Simulation summary

According to transition-state theory on r²SCAN+rVV10, the reaction [C3H8N]* + HfCp(NMe2)3 → NMe2* + [C3H8N]Hf(C5H5)(NMe2)2* (HfCp(NMe2)3 = (cyclopentadienyl)tris(dimethylamido)hafnium) at a full inhibitor layer of trimethylamine (bound by NMe3 → C3H8N* + ½ H2; 3.4 per nm²), less one molecule per cell, on clean (110) facet of W (1.48 nm² cell, gas at 10 Pa) (remark: not checked against measurements; with estimated vibrations) has a log10 of the prefactor of the reaction from the adsorbed state in s⁻¹ (250 °C) of 8.2 and a log10 of the rate constant of the reaction from the adsorbed state in s⁻¹ (250 °C) of -18.3.
At the transition-state theory on r²SCAN+rVV10 level, the reaction O-H* + AlMe2(OiPr) → O-AlMe(OiPr)* + CH4 (AlMe2(OiPr) = isopropoxodimethylaluminium) on amorphous SiO2 film surface with an areal OH density of 4.1/nm² (1.45 nm² cell, gas at 10 Pa) (remark: this method missed its lab check on sticking probabilities; one patch of a glass that a learned potential made; the adsorbed and transition states count from slightly different forms of the surface; the slab has a lower form; with estimated vibrations) shows a log10 of the prefactor of the reaction from the adsorbed state in s⁻¹ (250 °C) of 13.1 and a log10 of the rate constant of the reaction from the adsorbed state in s⁻¹ (250 °C) of 6.9.